NaBiZn2F8 (Cmmm) was studied in r2SCAN, where its average Bader volume of Na equals 7.7 Å^3, its average Bader volume of Bi equals 17.3 Å^3, its average Bader volume of Zn equals 9.1 Å^3 and its average Bader volume of F equals 15.3 Å^3.
RuAgSr2O6 (R3) was studied in r2SCAN, where its average Bader volume of Ag equals 14.0 Å^3, its average Bader volume of Sr equals 16.2 Å^3, its average Bader volume of Ru equals 9.4 Å^3 and its average Bader volume of O equals 12.7 Å^3.
Cu2AuAl2 (C2/m) was studied in r2SCAN, where its average Bader volume of Cu equals 14.5 Å^3, its average Bader volume of Au equals 24.9 Å^3 and its average Bader volume of Al equals 7.7 Å^3.
Within r2SCAN, B20 RhGe (P213) is found to have an average Bader volume of Rh of 16.0 Å^3 and an average Bader volume of Ge of 13.5 Å^3.
Th4CmO10 (I4/mmm) was studied in r2SCAN, where its average Bader volume of Th equals 17.0 Å^3, its Bader basin volume averaged over Cm sites equals 15.4 Å^3 and its average Bader volume of O equals 13.2 Å^3.
Within r2SCAN+U+rVV10, VPb2CsI8 (P-1) is found to have an average Bader volume of Cs of 40.9 Å^3, an average Bader volume of Pb of 27.8 Å^3, an average Bader volume of V of 11.6 Å^3 and an average Bader volume of I of 48.3 Å^3.
PtSn4 (Ccce) was studied in r2SCAN, where its average Bader volume of Pt equals 23.8 Å^3 and its average Bader volume of Sn equals 24.0 Å^3.
PuPa3Cs2O12 (R-3m) was studied in r2SCAN, where its average Bader volume of Cs equals 42.5 Å^3, its average Bader volume of Pa equals 15.9 Å^3, its average Bader volume of Pu equals 13.0 Å^3 and its average Bader volume of O equals 17.6 Å^3.
Al4Ba7Sb9 (Pmmn) was studied in r2SCAN+rVV10, where its average Bader volume of Ba equals 30.3 Å^3, its average Bader volume of Al equals 10.9 Å^3 and its average Bader volume of Sb equals 50.1 Å^3.
Within r2SCAN, RbPbO2 (P-1) is found to have an average Bader volume of Rb of 24.9 Å^3, an average Bader volume of Pb of 21.8 Å^3 and an average Bader volume of O of 16.0 Å^3.
Within r2SCAN, Zn2IrY8 (C2/m) is found to have an average Bader volume of Y of 21.7 Å^3, an average Bader volume of Ir of 45.0 Å^3 and an average Bader volume of Zn of 37.3 Å^3.
Sc4GePTe2 (P2/m) was studied in r2SCAN, where its average Bader volume of Sc equals 11.7 Å^3, its average Bader volume of Ge equals 31.4 Å^3, its average Bader volume of P equals 29.7 Å^3 and its average Bader volume of Te equals 36.6 Å^3.
BiSbTe2 (P3m1) was studied in r2SCAN+rVV10, where its average Bader volume of Bi equals 30.1 Å^3, its average Bader volume of Sb equals 29.6 Å^3 and its average Bader volume of Te equals 38.9 Å^3.
Within r2SCAN, Ti3Ge2 (P4/mbm) is found to have an average Bader volume of Ti of 12.2 Å^3 and an average Bader volume of Ge of 21.6 Å^3.
Within r2SCAN, YbNiGe2 (Immm) is found to have an average Bader volume of Yb of 15.4 Å^3, an average Bader volume of Ni of 14.6 Å^3 and an average Bader volume of Ge of 19.7 Å^3.
Within r2SCAN+rVV10, Pd2AgTe6 (C2/m) is found to have an average Bader volume of Ag of 19.7 Å^3, an average Bader volume of Pd of 18.4 Å^3 and an average Bader volume of Te of 32.2 Å^3.
Within r2SCAN, Pd2Pt3Cu3 (C2/m) is found to have an average Bader volume of Pd of 14.5 Å^3, an average Bader volume of Pt of 16.7 Å^3 and an average Bader volume of Cu of 10.9 Å^3.
Within r2SCAN, RhTlNa2O4 (P2/m) is found to have an average Bader volume of Na of 7.9 Å^3, an average Bader volume of Tl of 15.9 Å^3, an average Bader volume of Rh of 12.6 Å^3 and an average Bader volume of O of 13.1 Å^3.
Within r2SCAN, La2Pd4AuGe3 (P-4m2) is found to have an average Bader volume of La of 21.7 Å^3, an average Bader volume of Pd of 20.1 Å^3, an average Bader volume of Au of 21.5 Å^3 and an average Bader volume of Ge of 17.9 Å^3.
Within r2SCAN+rVV10, NaAlTe2 (I4/mcm) is found to have an average Bader volume of Na of 10.9 Å^3, an average Bader volume of Al of 8.1 Å^3 and an average Bader volume of Te of 47.8 Å^3.
Within r2SCAN+U, CrCl2 (P2_1/c) is found to have an average Bader volume of Cr of 12.2 Å^3 and an average Bader volume of Cl of 29.0 Å^3.
GePO5H (P2_1/c) was studied in r2SCAN, where its average Bader volume of Ge equals 5.8 Å^3, its average Bader volume of H equals 1.5 Å^3, its average Bader volume of P equals 2.7 Å^3 and its average Bader volume of O equals 13.3 Å^3.
Within r2SCAN, PuCuKS3 (Cmcm) is found to have an average Bader volume of K of 21.3 Å^3, an average Bader volume of Cu of 13.3 Å^3, an average Bader volume of Pu of 18.6 Å^3 and an average Bader volume of S of 29.8 Å^3.
Co10WB3 (Fm-3m) was studied in r2SCAN, where its average Bader volume of W equals 13.9 Å^3, its average Bader volume of Co equals 10.3 Å^3 and its average Bader volume of B equals 7.4 Å^3.
Ga4Au3PdCa2 (P-4m2) was studied in r2SCAN, where its average Bader volume of Ca equals 14.3 Å^3, its average Bader volume of Pd equals 21.7 Å^3, its average Bader volume of Au equals 27.2 Å^3 and its average Bader volume of Ga equals 16.5 Å^3.
Zn2Rh5SiB2 (P4/mbm) was studied in r2SCAN, where its average Bader volume of Rh equals 15.1 Å^3, its average Bader volume of Zn equals 10.8 Å^3, its average Bader volume of Si equals 10.1 Å^3 and its average Bader volume of B equals 6.7 Å^3.
Within r2SCAN+rVV10, Bi2ScCs3 (Ibam) is found to have an average Bader volume of Cs of 44.4 Å^3, an average Bader volume of Sc of 15.1 Å^3 and an average Bader volume of Bi of 66.1 Å^3.
Pd14CrTe (P4/mmm) was studied in r2SCAN, where its average Bader volume of Cr equals 10.9 Å^3, its average Bader volume of Pd equals 15.4 Å^3 and its average Bader volume of Te equals 17.4 Å^3.
Ga12PtCa2 (P4/mmm) was studied in r2SCAN, where its average Bader volume of Ca equals 14.6 Å^3, its average Bader volume of Pt equals 23.5 Å^3 and its average Bader volume of Ga equals 19.7 Å^3.
Within r2SCAN, Mn2BaP2 (I4/mmm) is found to have an average Bader volume of Ba of 26.6 Å^3, an average Bader volume of Mn of 12.9 Å^3 and an average Bader volume of P of 27.1 Å^3.
Y6SbP3S2 (C2/m) was studied in r2SCAN, where its average Bader volume of Y equals 15.5 Å^3, its average Bader volume of Sb equals 37.7 Å^3, its average Bader volume of P equals 30.9 Å^3 and its average Bader volume of S equals 29.5 Å^3.
Within r2SCAN, Na2Bi5AuO11 (P4/mbm) is found to have an average Bader volume of Na of 9.0 Å^3, an average Bader volume of Bi of 18.4 Å^3, an average Bader volume of Au of 18.1 Å^3 and an average Bader volume of O of 14.9 Å^3.